Simulation summary

Calculations on CaCdI2O2Pb in Cm with GGA-PBEsol yield a hole conductivity effective mass (directional harmonic mean) of 0.968 mₑ, a Hill shear modulus of 15.51 GPa, an aggregate Young's modulus Y (VRH) of 40.27 GPa, a frequency of the highest optical mode at Γ in the computed cell of 472.1 cm⁻¹, a Poisson's ratio (Hill) of 0.298 and a longitudinal wave speed c_L in a polycrystal of 2.905 km/s.
Calculations on ordered Zn0.25Cd0.5Hg0.25S in P-42m with r²SCAN yield a hole conductivity effective mass (directional harmonic mean) of 0.318 mₑ, a frequency of the highest optical mode at Γ in the computed cell of 298.1 cm⁻¹ and an E_mix (ref. Cd3HgS4 and Zn3HgS4, both P-43m) of 4.522 meV per atom.
Calculations on CaGeHfO5 in C2/c with GGA-PBEsol (remark: doubtful) yield a hole conductivity effective mass (directional harmonic mean) of 0.861 mₑ.
Calculations on Po3SeS5 in P1 with rVV10 yield a hole conductivity effective mass (directional harmonic mean) of 0.234 mₑ, a Hill shear modulus of 16.66 GPa, an aggregate Young's modulus Y (VRH) of 42.46 GPa, a frequency of the highest optical mode at Γ in the computed cell of 366.1 cm⁻¹, an E_mix (ref. PoSe2 and PoS2, both C2/m) of 3.894 meV per atom and a Poisson's ratio (Hill) of 0.274.
With SOGGA, we obtain for Ba3Sc4O9 in R-3 (remark: doubtful: the cell's symmetry or starting geometry may have kept it from a lower structure) a hole conductivity effective mass (directional harmonic mean) of 1.206 mₑ.
Calculations on ordered Ga0.75Al0.25As0.25Sb0.75 in Pmm2 with r²SCAN yield a hole conductivity effective mass (directional harmonic mean) of 0.108 mₑ.
With MGGAC, we obtain for Al2Ga2N5Y in R3m a hole conductivity effective mass (directional harmonic mean) of 0.767 mₑ.
Calculations on ordered BeSe0.4Te0.6 in I-4m2 with PBEsol+D3(BJ) yield a hole conductivity effective mass (directional harmonic mean) of 0.312 mₑ.
Calculations on AlCdInS4 in I-4 with BLYP yield a hole conductivity effective mass (directional harmonic mean) of 1.038 mₑ and a frequency of the highest optical mode at Γ in the computed cell of 403.5 cm⁻¹.
Calculations on FrScSe2 in R-3m with MS0 yield a hole conductivity effective mass (directional harmonic mean) of 0.481 mₑ.
Calculations on Bi4La4Ni3Pt in P-43m with r²SCAN yield a hole conductivity effective mass (directional harmonic mean) of 0.113 mₑ, a frequency of the highest optical mode at Γ in the computed cell of 157.4 cm⁻¹ and an E_mix (ref. LaNiBi and LaPtBi, both F-43m) of 8.191 meV per atom.
With LDA, we obtain for Pb3Cd2S3Te2 in R3m a hole conductivity effective mass (directional harmonic mean) of 0.461 mₑ.
Calculations on Br4Cl2NaRbTe in C2 with rSCAN (remark: doubtful) yield a hole conductivity effective mass (directional harmonic mean) of 4.598 mₑ.
With rVV10, we obtain for W3MoSO7 in Pm a hole conductivity effective mass (directional harmonic mean) of 0.565 mₑ, a Hill shear modulus of 51.47 GPa, an aggregate Young's modulus Y (VRH) of 130.9 GPa, a frequency of the highest optical mode at Γ in the computed cell of 683.1 cm⁻¹, an E_mix (ref. W3MoS8 and W3MoO8, both Pmm2) of 29.99 meV per atom and a Poisson's ratio (Hill) of 0.271.
With HSE06, we obtain for CaF6FeIn in P312 a hole conductivity effective mass (directional harmonic mean) of 1.715 mₑ and a largest on-site spin moment of 4.264 μB.
With MGGAC, we obtain for Po3SSr4 in Pm-3m a hole conductivity effective mass (directional harmonic mean) of 0.387 mₑ.